Simulation summary

Ir(111)-supported Pt6 cluster, no reaction with the surface by r²SCAN+rVV10 (remark: this method missed its lab check; a larger cell may hold a lower, longer shape) → energy of the heaped or upright form less the flat-lying form 1.11 eV
Ru3 cluster adsorbed on clean TiC(100), lowest in energy among the flat-lying isomers by r²SCAN+rVV10 → closest Ru···Ru contact within the cluster 2.37 Å, d_min to surface C 1.89 Å, Bader charge transfer from the cluster to the support (positive when the cluster loses electrons) -0.09 e, Σm_Hirshfeld over the cluster atoms (spin only) 3.3 Bohr magnetons, metal–support adhesion energy of the whole cluster, with the free cluster held in its adsorbed shape (positive if bound) 8.54 eV